Calculated properties

clean GaN(10-10), ordered monolayer of the amine C18H39N (R-NH2 → RNH2*, R = octadecyl), 4.06 molecules per nm², 2 per cell
functional: rev-vdW-DF2
remark: not checked against measurements; protons moved, so the layer isn't quite the equation's product
grafting energy per molecule from the vapour onto the ungrafted surface (favourable when negative): -3.31 eV
monolayer formation energy per unit area from the uncoated surface and the gas (negative if favourable): -13.4 eV/nm²

H-terminated Ge(111) (one H per surface Ge atom), ordered monolayer of the alkene C6H12 (Ge-H* + R-CH=CH2 → Ge-CH2CH2R*, R = butyl), 3.61 molecules per nm², 1 per cell
functional: BEEF-vdW on rev-vdW-DF2 geometries
remark: not checked against measurements
grafting energy per molecule from the vapour onto the ungrafted surface (favourable when negative): -1.33 eV

bare Re(0001), ordered monolayer of the amine C10H6F17N (R-NH2 → RNH2*, R = 1H,1H,2H,2H-perfluorodecyl), 2.54 molecules per nm², 1 per cell
functional: rev-vdW-DF2
remark: not checked against measurements
grafting energy per molecule from the vapour onto the ungrafted surface (favourable when negative): -1.86 eV
monolayer formation energy per unit area from the uncoated surface and the gas (negative if favourable): -4.7 eV/nm²
work function Φ of the uncoated substrate: 5.28 eV

bare monoclinic ZrO2(001), ordered monolayer of the thiol C18H38S (R-SH → RS* + H*, R = octadecyl, H* on a surface anion), 2.48 molecules per nm², 2 per cell
functional: rev-vdW-DF2
remark: not checked against measurements; the surface may rebuild to a lower form; includes a rearrangement of the surface
grafting energy per molecule from the vapour onto the ungrafted surface (favourable when negative): -2.86 eV
monolayer formation energy per unit area from the uncoated surface and the gas (negative if favourable): -7.1 eV/nm²

clean AlN(10-10), ordered monolayer of the phosphonic acid C11H25O3P (R-PO(OH)2 → RPO3H* + H*, R = undecyl, H* on a surface anion), 2.59 molecules per nm², 2 per cell
functional: BEEF-vdW on rev-vdW-DF2 geometries
remark: not checked against measurements; protons moved, so the layer isn't quite the equation's product
grafting energy per molecule from the vapour onto the ungrafted surface (favourable when negative): -6.77 eV

adsorbate-free Ni(111) surface, ordered monolayer of the alkyne C8H6 (R-C≡CH → RCC* + ½ H2, R = phenyl), 4.81 molecules per nm², 2 per cell
functional: BEEF-vdW on rev-vdW-DF2 geometries
remark: not checked against measurements
grafting energy per molecule from the vapour onto the ungrafted surface (favourable when negative): -1.33 eV
work function Φ of the uncoated substrate: 5.28 eV

unpassivated (110) face of rutile-structured SnO2, ordered monolayer of the carboxylic acid C8H8O2 (R-COOH → RCOO* + H*, R = benzyl, H* on a surface anion), 3.11 molecules per nm², 2 per cell
functional: r2SCAN+rVV10 on rev-vdW-DF2 geometries
remark: not checked against measurements; sensitive to the slab's thickness
grafting energy per molecule from the vapour onto the ungrafted surface (favourable when negative): -3.10 eV

clean (1-102) facet of α-phase Al2O3, ordered monolayer of the phosphonic acid C10H6F17O3P (R-PO(OH)2 → RPO3H* + H*, R = 1H,1H,2H,2H-perfluorodecyl, H* on a surface anion), 2.74 molecules per nm², 2 per cell
functional: r2SCAN+rVV10 on rev-vdW-DF2 geometries
remark: not checked against measurements; protons moved, so the layer isn't quite the equation's product
grafting energy per molecule from the vapour onto the ungrafted surface (favourable when negative): -5.09 eV

bare θ-TaN(0001), ending in Ta, ordered monolayer of the thiol C12H26S (R-SH → RS* + ½ H2, R = dodecyl), 3.84 molecules per nm², 2 per cell
functional: rev-vdW-DF2
remark: not checked against measurements; the uncoated surface has a lower, rebuilt form
grafting energy per molecule from the vapour onto the ungrafted surface (favourable when negative): -3.92 eV
monolayer formation energy per unit area from the uncoated surface and the gas (negative if favourable): -15.0 eV/nm²

TiO2 (anatase, (101) surface, no adsorbates), ordered monolayer of C6H6O (R-OH → RO* + H*, R = phenyl, H* on a surface anion), 5.17 molecules per nm², 2 per cell
functional: rev-vdW-DF2
remark: not checked against measurements
grafting energy per molecule from the vapour onto the ungrafted surface (favourable when negative): -1.03 eV
monolayer formation energy per unit area from the uncoated surface and the gas (negative if favourable): -5.3 eV/nm²

clean TiC(100), ordered monolayer of the thiol C18H38S (R-SH → RS* + ½ H2, R = octadecyl), 5.36 molecules per nm², 1 per cell
functional: rev-vdW-DF2
remark: not checked against measurements
grafting energy per molecule from the vapour onto the ungrafted surface (favourable when negative): -2.09 eV
monolayer formation energy per unit area from the uncoated surface and the gas (negative if favourable): -11.2 eV/nm²
work function Φ of the uncoated substrate: 4.68 eV

adsorbate-free Al(111) surface, ordered monolayer of the alcohol C10H5F17O (R-OH → RO* + ½ H2, R = 1H,1H,2H,2H-perfluorodecyl), 2.9 molecules per nm², 1 per cell
functional: r2SCAN+rVV10 on rev-vdW-DF2 geometries
remark: not checked against measurements; a thicker slab binds a little more weakly
grafting energy per molecule from the vapour onto the ungrafted surface (favourable when negative): -1.77 eV